1. fluorite-type PtSn2 (space group Fm-3m): HISS+SOC (remark: doubtful) density of states within about 0.4 eV of the Fermi level 0.336 states/eV per atom
2. Hf6N2O (space group P-31m, #162): HISS density of states within about 0.4 eV of the Fermi level 0.456 states/eV per atom
3. AgCuTi4Zr6 (space group I4/mmm, #139): HSE06 hybrid DFT density of states within about 0.4 eV of the Fermi level 0.823 states/eV per atom, highest zone-centre vibration of the computed cell 233.3 cm⁻¹, energy of mixing from Zr3Ti2Ag and Zr3Ti2Cu in the P4/mmm structure 10.26 meV/atom
4. ordered PtS0.5Se1.25Te0.25 (space group P3m1, #156), +1% biaxial strain parallel to (0001): HSE06+D3(BJ) (remark: doubtful: it relaxed to a cell whose proportions differ from the given one's by over 8%) density of states within about 0.4 eV of the Fermi level 0.207 states/eV per atom, energy relative to the unstrained cell 2.484 meV/atom, mean in-plane stress, positive in tension 2.150 GPa
5. GeIr (space group Pnma, #62): BEEF-vdW density of states within about 0.4 eV of the Fermi level 0.527 states/eV per atom
6. Mn3CoB2 (space group Fmm2): DFT (PBEsol) density of states within about 0.4 eV of the Fermi level 1.110 states/eV per atom, spin polarisation near the Fermi level 33.19 %, shear modulus (Hill average) 145.1 GPa, Young's modulus (Hill average) 376.9 GPa, highest zone-centre vibration of the computed cell 608.8 cm⁻¹, largest spin moment on one atom 0.955 μB
7. GeLaZn (space group P-6m2, #187): OFR2 density of states within about 0.4 eV of the Fermi level 0.605 states/eV per atom
8. ordered PdAl0.5Ga0.5Te4 (space group P-1, #2): r2SCAN meta-GGA (remark: doubtful: this method may have relaxed the cell to another structure than the given one) density of states within about 0.4 eV of the Fermi level 0.446 states/eV per atom, shear modulus (Hill average) 15.42 GPa, Young's modulus (Hill average) 41.56 GPa, highest zone-centre vibration of the computed cell 268.3 cm⁻¹, energy of mixing from PdAlTe4 and PdGaTe4 in the C2/m structure 1.668 meV/atom